Calculated properties

Calculations on the Rh(111)/NiSi(010) interface (fcc/MnP structure) (bottom-up sequence, lattice matching 23:5 (surface cells), largest strain 0.4%, in-plane rotation of close-packed rows 3° per successive crystal) with LAK + Landauer transport (remark: the same calculation in r2SCAN missed its lab check on sharp joins of pure metals; an idealized interface; a lower structure may exist) yield an areal resistance of 1.17 fΩ m², a mean electron reflectivity seen from the lower Rh of 80.4 %, a ⟨R⟩ from the top NiSi side of 22.2 % and a ballistic Landauer conductance per unit area of 0.4383 ×10¹⁵ S/m².
Calculations on CHCC(ads) → CH(ads) + C2(ads) on Mo(321) with rev-vdW-DF2 (remark: not checked against measurements) yield a surface reaction energy ΔE, each adsorbate in its own cell of -0.21 eV.
With PBEsol on HSE06 geometries, we obtain for gold in an interstitial position (Au_i) in low quartz (SiO2) (charge +2, spin 1/2, about C2 symmetry, nucleus: Au with 2 O at 2.04 Å, part of the defect and with the most spin) (remark: transition-metal guests' couplings missed their lab check; the orbital term is left out, and may be large) an isotropic hyperfine parameter a for ¹⁹⁷Au of 389 MHz and a gold-197 anisotropic hf parameter b (A∥ = a + 2b) of 19.3 MHz.
With ωB97X-D3(BJ), we obtain for gaseous Mo(NtBu)2Cl (name: bis(tert-butylimido)chloromolybdenum) an E_ZPE of 6.968 eV.
With ωB97X-D3(BJ), we obtain for gaseous OsH3⁻ (triplet, anion of: osmium trihydride) (remark: a ground state's spin is unsure) a shortest Os–H bond length (central atom to ligand) of 1.635 Å, a maximum Os–H distance (central atom to ligand) of 1.793 Å, a narrowest H–Os–H angle of 72 degrees and a maximum H-Os-H angle of 146 degrees.
Calculations on an O atom (neighbours In at 2.12 Å (which has 5 O), In at 2.19 Å (5 O), In at 2.27 Å (5 O), In at 2.45 Å (6 O); 3.26 Å from the defect) at an O vacancy (charge +1; the missing O was bonded to 4 In; nearest metals In at 2.1 Å, In at 2.2 Å, In at 2.3 Å, In at 2.7 Å and Ga at 3.6 Å) in amorphous InGaO_x (In/Ga = 2/1) with DFT-r2SCAN (remark: a learned potential made the glass; this form is never the stable one in HSE06) yield a s contribution to the local spin moment in the PAW sphere of 0.006 electrons and a p-projected spin density integrated over the atomic PAW sphere of 0.071 electrons.
Calculations on BCl3 adsorbed on CH3-terminated Si(111), with one CH3 on each top Si atom (intact molecule, surface coverage 0.87 nm^-2) with r2SCAN+rVV10 yield a Bader net charge on the adsorbed molecule or its fragments of -0.01 e and a vacuum-level change caused by the adsorbate of 0.03 eV.
With transition-state theory on r2SCAN+rVV10, we obtain for the reaction N-H* + Hf(NEtMe)4 → N-Hf(NEtMe)3* + HNEtMe (Hf(NEtMe)4 = tetrakis(ethylmethylamido)hafnium) at a full inhibitor layer of butanal (bound by butanal → C4H8O*; 0.9 per nm²) on amorphous Si3N4, surface groups: 4.3 NH2/nm² + 4.3 NH/nm² (surface cell area 1.16 nm², p = 10 Pa) (remark: not checked against measurements; its edge-sharing tetrahedra may be unusually reactive; one patch of a glass that a learned potential made; the slab has a lower form; with estimated vibrations) a decadic logarithm of the reverse reaction rate constant, k in s⁻¹, at 250 °C of 7.7 and a log10 γ (γ = reaction probability per collision) at 250 °C of -3.0.
Calculations on a 5-layer stack of MoS2 in AbA BcB CaC AcA CaC stacking (stacking notation starts at the bottom, capitals mark anions) with r2SCAN+rVV10 (remark: not checked against measurements) yield a vacuum-aligned VBM at Γ (upper-side vacuum) of -5.541 eV, a fraction of the VBM state localized on layer 1 from the bottom of 3 %, a fraction of the VBM state localized on layer 2 from the bottom of 20 %, a fraction of the VBM state localized on layer 3 from the bottom of 40 %, a fraction of the VBM state localized on layer 4 from the bottom of 30 % and a fraction of the VBM state localized on layer 5 from the bottom of 7 %.
Calculations on dissociative electron capture by gaseous SF2Cl to give SF2⁻ and atomic chlorine with r2SCAN-D4//ωB97X-D3(BJ) (remark: not checked against measurements) yield a 0 K thermochemical threshold energy of -0.12 eV.
Calculations on NbOI2-structured monolayer NbOBr2 (at +4% strain along the metal-oxygen chain axis with the other axis held, relaxed from a polar start) with DFT-r2SCAN (remark: not checked against measurements) yield a valence-band maximum (VBM) vs. vacuum above the slab of -5.915 eV and a CBM vs. vacuum (top surface) of -4.467 eV.
With B2GP-PLYP-D3(BJ)//ωB97X-D3(BJ), we obtain for gaseous Ni(CO)3(OH2) (name: aquatricarbonylnickel) (remark: not checked against measurements) an EA (vertical) of 0.01 eV.
With DFT-r2SCAN, we obtain for an arsenic substitutional on tantalum (As_Ta) in B-Ta2O5 (C2/c) a dNN(As–O) at q = +2 of 1.73 Å, an As displacement from the ideal lattice site, charge state +2 of 0.18 Å, a dNN(As–O) at q = +1 of 1.76 Å, an As displacement from the ideal lattice site, charge state +1 of 0.23 Å, a dNN(As–O) at q = 0 of 1.77 Å and an As displacement from the ideal lattice site, charge state 0 of 0.13 Å.
With ωB97M-V/SMD//B3LYP-D4, we obtain for the aqueous cleavage of the Si-O bond of C6H18O3Si3 (SMILES C[Si]1(C)O[Si](C)(C)[O:2][Si:1](C)(C)O1, between its mapped atoms) by acid hydrolysis with H3O⁺ (associative pathway, 3 additional explicit waters, etchant concentration 1 mol/L) (remark: this method missed its lab check; probably too high, as the hydronium must stay beside the bond) a contribution of the gas-phase electronic energy to Δ‡G at T = 25 °C of -18.4 kJ/mol, an implicit-solvent correction to the activation free energy at 25 °C of 45.5 kJ/mol, a ΔZPE term of the free-energy barrier ΔG‡ at 25 °C of 7.8 kJ/mol, a thermal enthalpy part of the Gibbs energy barrier at 25 °C of 0.1 kJ/mol and a −TΔS contribution to ΔG‡ at 25 °C of 55.7 kJ/mol.
Calculations on the aqueous-phase oxidation of Si(GeH3)(OH)2-GeH3 (a model cluster for SiGe) with H2O2 at the Si-Ge bond (1 M etchant, +3 explicit H2O, multi-step oxidation) with LC-ωPBE-D3(BJ)/SMD//B3LYP-D4 (remark: this method missed its lab check; ωB97M-V's barriers for Ge and SiGe are far above those from measured etch rates) yield an overall free-energy barrier ΔG‡ (25 °C, largest climb from the reactants or any earlier minimum) of 121.7 kJ/mol and a log10 of the Eyring rate constant per bond (s⁻¹) at 25 °C and 1 M etchant of -8.5.
Calculations on N_O in a-InGaZnO4 (cooling rate 3 K/ps) (O site, original bond lengths Ga–O 1.85 Å, Zn–O 1.97 and 2.14 Å, In–O 2.21 Å, EF at the CBM, referenced to ½N2 and ½O2) with DD-PBE0 (remark: a learned potential made the glass; not checked against measurements, and a related check on crystals missed; a single hole may be bound too weakly; one site in one model) yield a formation energy in charge state 0 of 4.71 eV.